DFT results

Calculations on Sn2Pb3GeTe6 (space group P1) with WC (remark: doubtful) yield a hole conductivity effective mass (directional harmonic mean) of 0.082 m0.